Computed values

1. Sr4V2O4(Se2O5)(SeO3)4 [Fdd2]: r2SCAN E_form -1.9 eV atom⁻¹
2. La2YCu6 [P6/mmm, #191]: r2SCAN E_form -0.2 eV atom⁻¹
3. Rb3AgPb2F9 [P-3m1, #164]: r2SCAN E_form -2.4 eV atom⁻¹
4. NaTlS2 [R-3m, #166]: r2SCAN E_form -0.7 eV atom⁻¹